Compound & Space group & System & Functional & Remark & Result \\
\hline
interstitially incorporated Rh in amorphous Hf2Si2O5N2 & - & defect charge 0, ensemble average over cells & r2SCAN & a learned potential made the glass & Bader charge of Rh in the initial-state minimum before the hop 0.03 e; net spin moment at the start of migration 1 μB; Rh nearest-neighbor distance before migration 2.12 Å; elastic strain energy of the glass network at the start of migration 0.99 eV \\
clean Rh(111) & - & surface Rh atom (bonded to 9 Rh, and to O of the adsorbate; 0.1 Å above the adsorbate-free surface's top heavy atom; one of 3 alike) beside the adsorbed product of the step OMe* → O* + CH3* (earlier: OMe is adsorbed alone), surface coverage 1.01 nm⁻² & r2SCAN on r2SCAN+rVV10 geometries & the product may have lower forms & Rh Bader charge (ground state) 0.19 e; Bader atomic charge q(Rh) in the core-hole final state, hole charge counted 0.05 e; highest minus lowest initial-state Rh 3d5/2 core-level shift (CLS) among like atoms 0.09 eV \\
TaN & P-62m & Rh migration by the vacancy mechanism, on Ta's site, paired with a vacancy of Ta & r2SCAN & - & Bader charge of Rh in the lowest-energy configuration -0.07 e; μ(Rh) in the lowest-energy state 0 μB; relaxation volume in the lowest-energy state -3.6 Å3; d_min(Rh-N) in the lowest-energy configuration 2.08 Å; d_min(Rh-Ta) in the lowest-energy configuration 2.46 Å \\
an extra Rh atom in amorphous SiBCN with 8% H & - & charge -1, mean over cells' lowest sites & r2SCAN & the glass is a bond-switching model; the guest binds to a flaw of the glass in some cells & Bader partial charge of rhodium -0.35 e; total magnetisation 0.0 μB \\